According to PBEsol on HSE06 geometries, the Ga_Al-Ga_Al associate in corundum (Al₂O₃) (charge -1, spin 1/2, about C1 symmetry, nucleus: O with 2 Al at 1.79 to 1.86 Å and 2 Ga at 1.99 to 2.00 Å, 2.0 Å from the atom with the most spin) (remark: this charge is never the stable one; the sign means little, as η is near 1) has a nuclear quadrupole coupling constant of ¹⁷O of -1.65 MHz.